Computed values

Compound, System, Method, Remark, ¹⁷O a_iso [MHz], Smallest-magnitude principal value of the ¹⁷O hyperfine tensor [MHz], Intermediate-magnitude principal value of the ¹⁷O hyperfine tensor [MHz], Largest-magnitude principal component of the oxygen-17 hyperfine interaction [MHz]
amorphous In-Ga oxide (In:Ga = 1:5), "O atom (neighbours Ga at 1.89 Å (which has 3 O), Ga at 1.91 Å (5 O), In at 2.04 Å (6 O); 3.63 Å from the defect) at an O vacancy holding one H (charge 0; as H on metal; the missing O was bonded to 3 Ga; nearest metals Ga at 1.9 Å, Ga at 1.9 Å, Ga at 2.0 Å, Ga at 3.1 Å and Ga at 3.6 Å)", LAK on r²SCAN geometries, not checked against measurements; a learned potential made the glass; this form is never the stable one in HSE06, -67.2, -56.5, -56.8, -88.2
a-InGaZnO4 at a low density of 5.53 g/cm³, "O atom (neighbours Ga at 1.81 Å (which has 4 O), Zn at 1.90 Å (4 O), Zn at 1.93 Å (4 O); 3.65 Å from the defect) at an O vacancy holding one H (charge 0; as H on metal; the missing O was bonded to 1 In, 2 Ga and 1 Zn; nearest metals Ga at 1.8 Å, In at 2.5 Å, Ga at 2.6 Å, Zn at 2.6 Å and Zn at 3.3 Å)", HSE06 on r²SCAN geometries, not checked against measurements; a learned potential made the glass; it may ionize in a larger cell; this form is never the stable one in HSE06, -61.6, -51.4, -51.6, -81.9
a-Ga-Zn-O (cation ratio Ga:Zn = 1:1), "O atom (neighbours Ga at 1.85 Å (which has 4 O), Ga at 1.86 Å (4 O), Ga at 1.88 Å (4 O); H at 2.22 Å; 2.22 Å from the defect) at interstitial H (charge 0; as H on metal; nearest metals Zn at 1.8 Å, Ga at 2.6 Å, Ga at 2.7 Å, Ga at 2.8 Å and Ga at 2.9 Å)", LAK on r²SCAN geometries, a learned potential made the glass; this form is never the stable one in HSE06, -34.6, -22.8, -22.9, -58.1
a-In-Ga-O (cation ratio In:Ga = 1:2), "O atom (neighbours Ga at 1.97 Å (which has 4 O), Ga at 2.02 Å (5 O), In at 2.17 Å (6 O), Ga at 2.24 Å (4 O); 2.66 Å from the defect) at an O vacancy (charge +1; the missing O was bonded to 3 Ga; nearest metals Ga at 1.6 Å, Ga at 1.9 Å, Ga at 2.2 Å, In at 3.2 Å and Ga at 3.7 Å)", r2SCAN meta-GGA, not checked against measurements; a learned potential made the glass; this form is never the stable one in HSE06, -115, -95.0, -96.0, -155
a-In–Ga–Zn–O with cation ratio In:Ga:Zn = 1:1:2, "O atom (neighbours Zn at 1.98 Å (which has 4 O), Zn at 2.00 Å (4 O), In at 2.17 Å (6 O), In at 2.22 Å (6 O); 4.87 Å from the defect) at interstitial H (charge 0; as H on metal; nearest metals Zn at 1.7 Å, Zn at 2.0 Å, Ga at 2.6 Å, Ga at 3.3 Å and In at 3.3 Å)", LAK on r²SCAN geometries, a learned potential made the glass; the structure isn't a minimum in HSE06; this form is never the stable one in HSE06, -14.0, -3.6, -3.7, -34.7
amorphous In-Ga-Zn oxide (In:Ga:Zn = 5:1:6), "O atom (neighbours Ga at 1.82 Å (which has 3 O), Zn at 1.94 Å (4 O), Zn at 1.96 Å (4 O); 3.13 Å from the defect) at an O vacancy holding one H (charge 0; as H on metal; the missing O was bonded to 3 In and 1 Ga; nearest metals In at 2.2 Å, Ga at 2.5 Å, In at 2.7 Å, In at 2.9 Å and Zn at 3.4 Å)", HSE06 on r²SCAN geometries, not checked against measurements; a learned potential made the glass; it may ionize in a larger cell; this form is never the stable one in HSE06, -66.5, -52.8, -53.5, -93.3
a-Ga-Zn-O (cation ratio Ga:Zn = 1:2), "O atom (neighbours Ga at 1.83 Å (which has 4 O), Ga at 1.87 Å (3 O), Zn at 2.07 Å (5 O); 3.2 Å from the defect) at an O vacancy (charge +1; the missing O was bonded to 2 Ga and 2 Zn; nearest metals Zn at 1.7 Å, Ga at 1.8 Å, Ga at 2.2 Å, Zn at 2.9 Å and Ga at 3.6 Å)", LAK on r²SCAN geometries, not checked against measurements; a learned potential made the glass; this form is never the stable one in HSE06, -41.9, -29.4, -29.7, -66.6
a-In-Zn-O (cation ratio In:Zn = 1:5), "O atom (neighbours Zn at 1.93 Å (which has 4 O), Zn at 2.05 Å (4 O), In at 2.16 Å (6 O), In at 2.23 Å (6 O); 5.12 Å from the defect) at interstitial H (charge 0; as H on metal; nearest metals Zn at 1.7 Å, Zn at 1.7 Å, In at 2.8 Å, Zn at 3.0 Å and In at 3.0 Å)", HSE06 on r²SCAN geometries, a learned potential made the glass; the structure isn't a minimum in HSE06; this form is never the stable one in HSE06, -9.1, 8.4, 8.4, -44.2
amorphous In-Ga-Zn oxide (In:Ga:Zn = 1:4:1), "O atom (neighbours Ga at 1.83 Å (which has 4 O), Ga at 1.87 Å (5 O), In at 2.16 Å (5 O); 3.25 Å from the defect) at an O vacancy (charge +1; the missing O was bonded to 1 Ga and 2 Zn; nearest metals Zn at 1.6 Å, Ga at 2.0 Å, Zn at 2.2 Å, Ga at 3.2 Å and In at 3.6 Å)", r2SCAN meta-GGA, not checked against measurements; a learned potential made the glass; this form is never the stable one in HSE06, -25.7, -15.5, -16.0, -45.7
amorphous Ga-Zn oxide (Ga:Zn = 2:1), "O atom (neighbours Ga at 1.80 Å (which has 4 O), Zn at 1.92 Å (4 O), Zn at 1.97 Å (5 O); H at 2.25 Å; 2.24 Å from the defect) at an O vacancy holding two H (charge +1; as two H on metals; the missing O was bonded to 2 Ga and 2 Zn; nearest metals Ga at 2.2 Å, Zn at 2.4 Å, Ga at 2.4 Å, Zn at 2.6 Å and Ga at 3.6 Å)", r2SCAN meta-GGA, a learned potential made the glass; this form is never the stable one in HSE06, -41.4, -22.3, -22.5, -79.4
amorphous In-Ga-Zn oxide (In:Ga:Zn = 1:3:6), "O atom (neighbours Ga at 1.82 Å (which has 3 O), Zn at 1.89 Å (4 O), Zn at 1.91 Å (4 O); 2.72 Å from the defect) at an O vacancy (charge +1; the missing O was bonded to 1 Ga and 3 Zn; nearest metals Ga at 1.8 Å, Zn at 1.9 Å, Zn at 2.3 Å, Zn at 2.7 Å and Zn at 3.0 Å)", LAK on r²SCAN geometries, not checked against measurements; a learned potential made the glass; this form is never the stable one in HSE06, -47.1, -34.0, -34.4, -72.9
amorphous In-Ga-Zn oxide (In:Ga:Zn = 2:3:1), "O atom (neighbours Ga at 1.87 Å (which has 4 O), Zn at 1.93 Å (4 O), Zn at 1.95 Å (4 O), In at 2.41 Å (5 O); 2.82 Å from the defect) at an O vacancy (charge +1; the missing O was bonded to 2 In, 1 Ga and 1 Zn; nearest metals In at 1.9 Å, Zn at 2.2 Å, In at 2.4 Å, Ga at 2.6 Å and Ga at 3.7 Å)", LAK on r²SCAN geometries, not checked against measurements; a learned potential made the glass; it may ionize in a larger cell; this form is never the stable one in HSE06, -117, -107, -107, -136
a-In-Ga-O (cation ratio In:Ga = 1:1), "O atom (neighbours Ga at 1.87 Å (which has 4 O), In at 2.10 Å (6 O), In at 2.11 Å (6 O); H at 2.11 Å; 2.11 Å from the defect) at interstitial H (charge 0; as H on metal; nearest metals Ga at 1.9 Å, Ga at 2.5 Å, In at 2.7 Å, Ga at 2.7 Å and In at 2.7 Å)", HSE06 on r²SCAN geometries, a learned potential made the glass; this form is never the stable one in HSE06, -35.0, -6.0, -7.0, -93.0
a-In–Ga–Zn–O with cation ratio In:Ga:Zn = 1:3:2, "O atom (neighbours Ga at 1.83 Å (which has 5 O), Ga at 1.83 Å (3 O), Zn at 1.90 Å (4 O); 2.94 Å from the defect) at an O vacancy (charge +1; the missing O was bonded to 3 Ga; nearest metals Ga at 1.7 Å, Ga at 1.8 Å, Ga at 1.9 Å, Zn at 3.5 Å and Zn at 3.5 Å)", LAK on r²SCAN geometries, not checked against measurements; a learned potential made the glass; this form is never the stable one in HSE06, -52.1, -41.7, -42.0, -72.6
amorphous In2O3, "O atom (neighbours In at 2.05 Å (which has 4 O), In at 2.16 Å (6 O), In at 2.16 Å (5 O); 3.52 Å from the defect) at an O vacancy (charge +1; the missing O was bonded to 4 In; nearest metals In at 1.9 Å, In at 2.2 Å, In at 2.3 Å, In at 2.6 Å and In at 3.6 Å)", LAK on r²SCAN geometries, not checked against measurements; a learned potential made the glass; it may ionize in a larger cell; this form is never the stable one in HSE06, -18.1, -9.8, -10.0, -34.4
a-In–Ga–Zn–O with cation ratio In:Ga:Zn = 4:1:1, "O atom (neighbours In at 2.11 Å (which has 4 O), In at 2.14 Å (5 O), In at 2.29 Å (6 O), In at 2.37 Å (6 O); 2.54 Å from the defect) at an O vacancy (charge +1; the missing O was bonded to 4 In; nearest metals In at 2.2 Å, In at 2.3 Å, In at 2.5 Å, In at 2.7 Å and Ga at 3.3 Å)", LAK on r²SCAN geometries, not checked against measurements; a learned potential made the glass; it may ionize in a larger cell; this form is never the stable one in HSE06, -63.2, -53.4, -53.7, -82.5
a-In–Ga–Zn–O with cation ratio In:Ga:Zn = 3:2:1, "O atom (neighbours Ga at 1.83 Å (which has 3 O), Zn at 1.98 Å (4 O), In at 2.17 Å (6 O); 3.24 Å from the defect) at an O vacancy (charge +1; the missing O was bonded to 2 In and 2 Ga; nearest metals Ga at 1.8 Å, Ga at 1.9 Å, In at 2.2 Å, In at 2.4 Å and Ga at 3.5 Å)", r2SCAN meta-GGA, not checked against measurements; a learned potential made the glass; this form is never the stable one in HSE06, -32.9, -19.8, -20.4, -58.4